DFT results

compound	method	remark	result
the gas-phase dissociation AlH2(tBu) → AlH2 + tBu	ωB97M-V//ωB97X-D3(BJ)	not checked against measurements	bond dissociation energy (BDE) at 0 K 2.97 eV
MoO$_{2}$(NH)Br* + H* → MoO$_{2}$(NH)* + HBr* on the Mo/N-terminated β-Mo$_{2}$N(001) surface	harmonic transition-state theory on RPBE//rev-vdW-DF2	the program warned about an electronic state; only an estimate, as no saddle converged	log10 k$_{fwd}$ (s⁻¹ per site, unit coverages) at 200 °C -14.7; log10 k$_{fwd}$ (s⁻¹ per site, unit coverages) at 300 °C -9.5; log10 k$_{fwd}$ (s⁻¹ per site, unit coverages) at 400 °C -5.9